{"formula": "Mo-on-Mo(110) thermal ALD with NH3 dosed after Mo((CH3)3CN)2(N(CH3)2)2", "case": "doses: 10 Pa for 2 s then 100 Pa for 10 s, with 5 s purges", "xc": "a mean-field microkinetic model on RPBE//rev-vdW-DF2 (worse than guessing on published processes)", "remark": "this model missed its lab check; the model has no sink for the precursor's carbon, so any that stays limits growth; saturation is unsure, as dense layers rebuild the surface; no growth of Mo, with solid Mo2C favoured; that may be false, as this functional puts deposition too far uphill", "net growth per cycle of molybdenum at a deposition temperature of 100 °C [atoms/nm²]": 0.00, "net growth per cycle of molybdenum at a deposition temperature of 200 °C [atoms/nm²]": 0.00}